DFT results

Task: estimate the r2SCAN+rVV10 result for a top In atom (originally bonded to 5 O) carrying 3 Cl and 1 N2H4 (the surface has 3 H on its O atoms) on clean In2O3(111) slab with the bixbyite structure (lateral cell area of 1.78 nm²) (remark: a state may be metastable).
Answer: Bader charge of the In atom 1.77 e, total Bader charge of the ligands -1.81 e, outward displacement of the In atom 2.46 Å, length of the In atom's shortest bond to the surface 2.01 Å and number of the In atom's remaining bonds to the surface 1